Formula & System & Method & Remark & log10[D_d (cm²/s)] along [010] at T = 300 °C & Base-10 logarithm of the surface mass-transport coefficient δD in cm³ s⁻¹ in the [010] direction at 100 °C, stoichiometric material & Base-10 logarithm of the surface mass-transport coefficient δD in cm³ s⁻¹ in the [010] direction at 300 °C, stoichiometric material & Base-10 logarithm of the surface mass-transport coefficient δD in cm³ s⁻¹ in the [010] direction at 400 °C, stoichiometric material \\
\hline
single rhodium adatom on the rhodium/silicon-terminated (101) face of MnP-structured RhSi & topmost atoms moved to the most favorable positions found, as-cut periodicity retained & RPBE + transition-state theory with r²SCAN vibrations & the same calculation in r2SCAN missed its lab check on pure metals' adatoms & -13.4 & -40.2 & -29.7 & -26.7 \\